Computed values

With r²SCAN+U+rVV10, we obtain for RbPb2VCl8 (P2/m) a magnetic moment per atom of 0.00 Bohr magnetons per atom.

Calculations on Pu₃SrTl₂O₁₂ (No. 12) with r2SCAN meta-GGA yield a magnetic moment per atom of 0.00 Bohr magnetons per atom.

With r²SCAN+rVV10, we obtain for UThNa₂Se₄ (No. 10) a magnetic moment per atom of 0.00 Bohr magnetons per atom.

Calculations on MoHf₂Ba₃O₉ (No. 12) with r²SCAN+U yield a magnetic moment per atom of 0.00 Bohr magnetons per atom.

With r²SCAN+U, we obtain for PuMgTlBr₆ (No. 163) a magnetic moment per atom of 0.56 Bohr magnetons per atom.

Calculations on InAgLa₄ (No. 11) with r2SCAN meta-GGA yield a magnetic moment per atom of 0.03 Bohr magnetons per atom.

Calculations on UNaF₅ (No. 14) with r²SCAN+U yield a magnetic moment per atom of 0.29 Bohr magnetons per atom.

Calculations on Ga₄Co₅Mo (No. 123) with r2SCAN meta-GGA yield a magnetic moment per atom of 0.01 Bohr magnetons per atom.

With r²SCAN+U, we obtain for MnGaRhO6 (P42nm) a magnetic moment per atom of 0.11 Bohr magnetons per atom.

With r²SCAN+rVV10, we obtain for TiInTe₂ (No. 160) a magnetic moment per atom of 0.00 Bohr magnetons per atom.

With r2SCAN meta-GGA, we obtain for YCe₂LaN₄ (No. 10) a magnetic moment per atom of 0.00 Bohr magnetons per atom.

Calculations on MgCdPu2O8 (Cmmm) with r²SCAN+U yield a magnetic moment per atom of 0.00 Bohr magnetons per atom.